Calculated properties

r²SCAN+rVV10 predicts that PbZrI6 in P-31c has a density of 5.26 g/cm³, an energy above competing phases of -5 meV/atom and a cohesive energy of 3.17 eV/atom.
HSE predicts that Ba2Sc2(B2O5)(BO3)2 in C2/c has a calculated band gap of 5.3 eV.
r²SCAN gives Mn5B2As in I4/mcm a shear modulus of 111 GPa and a Young's modulus of 256 GPa.
DD-RSH-CAM with spin-orbit coupling predicts that ZnS in R3m has a calculated excess of the least direct gap over the band gap by DD-RSH-CAM of 0.00 eV.
r²SCAN predicts that V2Ga2C in P63/mmc has a net magnetic moment of 0.0 μB per atom.
r²SCAN gives the (001) surface plane of Zr7Ni4As8 in Pm (spin polarization neglected) a surface energy of 1.0 J/m².
r²SCAN predicts that the (100) surface of CuSc5O8 in F-43m has a surface energy of 0.8 J/m².
r²SCAN predicts that the (10-10) surface plane of kappa-phase Hf9Mo4Ge (another cut of the same face) has a surface energy of 2.1 J/m².
DD-RSH-CAM with spin-orbit coupling gives KSn2I4Br in I4/mcm a calculated band gap of 2.9 eV.
r²SCAN+rVV10 predicts that Nb2Mo3O14 in Cm has a shear modulus of 52 GPa and a Young's modulus of 129 GPa.
r²SCAN gives Ca2OSe in Pmmm a bulk modulus of 68 GPa.
When La2O3 (P-3m1) is measured, the cohesive energy is 6.98 eV per atom (atomization enthalpy at 298 K, from measured heats, thermochemical cycle). When La2O3 (hexagonal, P-3m1) is measured, the density is 6.51 g/cm³ (X-ray). r²SCAN gives La2O3 in R-3c a density of 6.14 g/cm³, an energy above competing phases of 51 meV/atom and a cohesive energy of 6.91 eV/atom.
r²SCAN gives Hg3Hf6N4 in R-3m a bulk modulus of 170 GPa.
r²SCAN+rVV10 gives SrZn11 in I41/amd a formation energy of -0.2 eV per atom.
r²SCAN+rVV10 gives cristobalite-type BAsO4 in I-4 a shear modulus of 47 GPa and a Young's modulus of 112 GPa.
RPBE gives the (01-12) surface plane of YSe in R3m an adsorption energy of N by RPBE of -0.97 eV.
r²SCAN+U predicts that Cu6PtO8 in P-1 has a density of 7.26 g/cm³ and an energy above competing phases of 35 meV/atom.
r²SCAN gives the (001) surface of Sr2Ca3LaCu2Zn4Si6 in C2/m a work function of 2.2 eV.
r²SCAN predicts that ZrTaC2 in I41/amd has a volume of 12 Å³ per atom.
r²SCAN+rVV10 gives the (0001) surface plane of LaY2O3(OH)Se in R-3m a semilocal ionisation energy of 2.48 eV and a semilocal electron affinity of -0.10 eV.
r²SCAN gives the neutral iron vacancy (VFe) in Ti2FeCo3GaGe in P3m1 (iron-rich environment) a formation energy of 0.6 eV.
r²SCAN predicts that W6GaSi in Pmma has a shear modulus of 155 GPa and a Young's modulus of 392 GPa.
r²SCAN gives Sc7Hf12TiMo4N24 in C2 an energy above competing phases of 20 meV/atom and a states at Fermi level of 0.09 per eV per atom.
r²SCAN gives FrMgSb in P63/mmc a bulk modulus of 21 GPa.
r²SCAN gives NiGaAl in F-43m a shear modulus of 50 GPa and a Young's modulus of 133 GPa.
r²SCAN gives GaNb5O12 in Cmmm (remark: the magnetic order is undecided) a largest atomic moment of 0.35 μB, a magnetisation of 0.00 T, a size of the spin polarisation at Fermi level of 0.00 % and a lead of parallel spins over the best other order of -1 meV per magnetic atom.
r²SCAN+rVV10 gives the (0001) surface of LiTa2S4 in P-3m1 a work function of 5.9 eV.
r²SCAN gives the (130) surface of MgZn2Be3S6 in Pna21 a surface energy of 0.5 J/m².
r²SCAN gives RhPt5Ge2 in P21/m a net magnetic moment of 0.0 μB per atom.
r²SCAN+U gives AlTiO3 in Cc a density of 4.24 g/cm³ and an energy above competing phases of 55 meV/atom.
r²SCAN+rVV10 predicts that the (100) surface of SrRh2Bi2 in P4/nmm has a work function of 3.8 eV.
r²SCAN predicts that CaZn11 in I41/amd has a net magnetic moment of 0.0 μB per atom.